Calculated properties

HSE gives an As vacancy near the interface of Al2O3 on As-terminated GaAs(001) (3.6 Å into the GaAs from interface 1, the upper As-terminated (001) face of GaAs against Al2O3, at a site bonded to 4 Ga) (remark: one site in one model; the defect moves or rebonds away from this site; this method missed its lab check) a Fermi contact coupling of 69Ga at the atom carrying the most spin, charge state 0 of 2026.6 MHz.